Calculated properties

4H-CSi [P63mc, no. 186], Y dopant on a Si site (Y_Si), at the k site of Si, total magnetic moment 0 μ_B for q = +1 and 1 μ_B for q = 0 | r2SCAN + one-dimensional multiphonon theory with HSE06 coupling (remark: the spin is unsure; may be a broken-symmetry spin state; one charge would lose its carrier to a band; such values missed their lab check badly, and real capture can be far faster) | direct multiphonon capture cross-section at 300 K (hole capture at charge 0) 1.6e-15 cm²
beta-Ga2O3 [C2/m, no. 12], Pb dopant on a Ga site (Pb_Ga), 6-fold O-coordinated Ga site, mean distance 2.00 Å, total magnetic moment 0 μB for q = +1 and 1 μB for q = 0 | r2SCAN + one-dimensional multiphonon theory with HSE06 coupling (remark: one charge is never the lowest (negative U); the host also self-traps holes; other routes probably dominate; such values missed their lab check badly, and real capture can be far faster) | direct multiphonon capture cross-section at 300 K (hole capture at charge 0) 1e-23 cm²
beta-N4Si3 [P63/m, no. 176], B dopant on a Si site paired with an O dopant on a N site (B_Si–O_N), 3-fold Si-coordinated N site, mean distance 1.74 Å, total magnetic moment 1 μB for q = -1 and 0 μB for q = -2, metastable configuration for q = -1 | HSE06 + one-dimensional multiphonon theory (remark: one charge is never the lowest (negative U); the pair isn't bound at some charges; such values missed their lab check badly, and real capture can be far faster) | direct multiphonon capture cross-section at 300 K (electron capture at charge -1) 3.6e-17 cm² | direct multiphonon capture cross-section at 150 K (electron capture at charge -1) 6e-18 cm² | direct multiphonon capture cross-section at 450 K (electron capture at charge -1) 7.6e-17 cm² | direct multiphonon capture coefficient at 300 K (electron capture at charge -1) 5e-10 cm³/s | activation energy of the capture cross-section near 300 K (electron capture at charge -1) 0.05 eV
wurtzite GaN [P63mc], Ca on Ga's site next to P on N's site, net spin 0 μB at charge +1 and 1 μB at charge 0, in a metastable form at charge 0 | HISS + one-dimensional multiphonon theory with HSE06 coupling (remark: a lower electronic state was found; the carrier changes its orbital on the way; one vibration describes it poorly; such values missed their lab check badly, and real capture can be far faster) | direct multiphonon capture cross-section at 300 K (hole capture at charge 0) 7.2e-18 cm²